Computed values

According to r²SCAN, ZnHfN₂ in Pna2₁, orthorhombic has a bulk modulus of 152 GPa.
At the r²SCAN level, OsPt₃Si₄ in Pm, monoclinic shows a magnetic moment per atom of 0.0 μ_B/atom.
According to r²SCAN, a (011)-oriented ZnSiAsP surface in I2₁2₁2₁, orthorhombic has a γ_surf of 0.9 J m-2.
At the HSE06 level, SrCd₃O₄ in Cmmm, orthorhombic shows a calculated band gap of 1.4 eV.
According to r²SCAN, FeCo2Ni8 in C2/m has a D_calc of 9.10 g/cm^3, a ΔE vs. competing phases of 19 meV atom⁻¹, a cohesive energy E_c of 4.71 eV/atom and a DOS at E_F of 0.79 per eV per atom.
According to r²SCAN, Y₂RuGe₂ in C2/m, monoclinic has a D_calc of 6.83 g/cm^3, a ΔE vs. competing phases of 1 meV atom⁻¹, a cohesive energy E_c of 5.34 eV/atom and a DOS at E_F of 0.50 per eV per atom.
According to r²SCAN+rVV10, Ba₂GeP₂ in P2₁/c, monoclinic has a shear modulus of 26 GPa and an E of 65 GPa.
According to r²SCAN, ZrGe in Pm-3m has an average volume per atom of 19 Å³/atom.
According to r²SCAN+U, MgMn₂O₄ (magnesium manganese(III) oxide) in I4₁/amd, tetragonal has a calculated band gap of 1.7 eV.
According to r²SCAN+U, Na₂CuF₄ in P2₁/c, monoclinic has a formation energy per atom of -2.5 eV/atom.
According to HSE06, yavapaiite-type BaGe(PO₄)₂ has a calculated minimum direct band gap of 6.65 eV, a D_calc of 4.20 g/cm^3 and a ΔE vs. competing phases of -33 meV atom⁻¹.
According to r²SCAN, the (111) surface of Ba5Ga6O14 in Cmc21 has a γ_surf of 0.8 J m-2.
At the r²SCAN+rVV10 level, Ba₂Bi in I4/mmm, tetragonal shows a magnetic moment per atom of 0.0 μ_B/atom.
At the r²SCAN level, a (001)-oriented NbMo₄ surface in C2/m, monoclinic shows a γ_surf of 3.2 J m-2.
At the HSE06 level, BaCa₅O₆ in C2/m, monoclinic shows a calculated minimum direct band gap of 4.84 eV.
At the r²SCAN level, zavaritskite (BiOF) in P4/nmm shows a magnetic moment per atom of 0.0 μ_B/atom.
At the r²SCAN+rVV10 level, Ge₂TeS₂ in Cc, monoclinic shows a D_calc of 3.44 g/cm^3, a ΔE vs. competing phases of 159 meV atom⁻¹ and a cohesive energy E_c of 3.46 eV/atom.
According to r²SCANh, Ba3TeO6 in R-3 has a calculated minimum direct band gap of 5.42 eV, a calculated band gap with SOC of 5.19 eV, a D_calc of 6.22 g/cm^3 and a ΔE vs. competing phases of 17 meV atom⁻¹.
At the r²SCAN level, Mg₂VO₄ in I4/mmm, tetragonal shows a magnetic moment per atom of 0.0 μ_B/atom.
According to r²SCAN, Rb₂HfO₃ in Cmcm, orthorhombic has a D_calc of 5.69 g/cm^3, a ΔE vs. competing phases of -50 meV atom⁻¹ and a cohesive energy E_c of 5.43 eV/atom.
According to MPB, on r²SCAN with the gap of HSE06, ordered AgHg₁.₅Cd₀.₅GaS₄ in P1, triclinic has a shortest wavelength with anomalous dispersion in a waveguide of 1114 nm.
According to r²SCAN, Al₂GeS in I4̄2d, tetragonal (remark: without LO-TO splitting) has an ω_max(Γ) of 400 cm^-1.
At the a model fitted to full electron-phonon transport (PBEsol, on bands fitted to HSE06's, with spin-orbit coupling) level, Cs₂BaBr₄ in I4̄2d, tetragonal shows a p-type PF_max (averaged over directions, model fitted to full electron-phonon matrix elements) of 0.8 μW/(cm K²).
According to PBEsol, rock salt zirconium(III) nitride has an electrical resistivity of a square nanowire 8 nm wide at 300 K of 17.1 micro-ohm cm.